DFT results

LaLuNi2Sn (space group Cmmm) by MS0 -> average DOS within approximately ±0.4 eV of the Fermi level 0.627 states/eV per atom
(010)-oriented HfO4Sn surface (space group P2/c), film 11.5 angstroms in thickness by HSE06 -> E_surf 1.5 J m⁻²
Hf6PdIn2 (space group P-62m), neutral Hf-on-In antisite, 27-atom cell, from the pure elements by r²SCAN -> defect formation energy 0.8 eV
Ga4In2SeTe5 (space group Cm), free-standing 2D crystal, 1L by HSE06+D3(BJ) -> computed smallest direct gap 2.146 eV, hole effective mass (harmonic mean over directions) 0.352 mₑ
Ge3Ru4Ti (space group I4/mmm) by r²SCAN -> average DOS within approximately ±0.2 eV of the Fermi level 0.132 states/eV per atom
Cr4Mo (space group I4/m), neutral V_Cr, 25-site supercell by r2SCAN+SOC (remark: doubtful: the average over energy may be far from the value at the Fermi level itself, and can even change the other way) -> average DOS within approximately ±0.4 eV of the Fermi level 0.732 states/eV per atom
C40 molybdenum disilicide by optB86b-vdW -> ΔEf -0.4 eV atom⁻¹ [measured: MoSi2 (I4/mmm): formation enthalpy -131.4 kJ/mol (298 K)]
Co4In5Ni (space group P4/mmm) by PBEsol -> transverse acoustic velocity vT in polycrystalline form 2.421 km/s, θD from the mean sound velocity 330.3 K